compound & theory & remark & result \\
\hline
single Mo adatom on monolayer MoS2 under 3% of biaxial tension & GGA-PBEsol & the same calculation in r2SCAN+rVV10 missed its lab check on barriers; assumes that the spin changes freely along the path & E$_d$ (hopping, easiest direction) 1.988 eV \\
CHNH(a) → HCN(a) + H(a) on the Ir(111) facet & harmonic transition-state theory on optB88-vdW//rev-vdW-DF2 & the same calculation in rev-vdW-DF2 missed its lab check on barriers & log10(k$_1$/s⁻¹), forward step, T = 200 °C -0.3; log10(k$_1$/s⁻¹), forward step, T = 300 °C 2.0; log10(k$_1$/s⁻¹), forward step, T = 400 °C 3.7; log10 of the reverse rate coefficient in s⁻¹ per surface site at 300 °C, for unit coverages of the reacting species 5.3 \\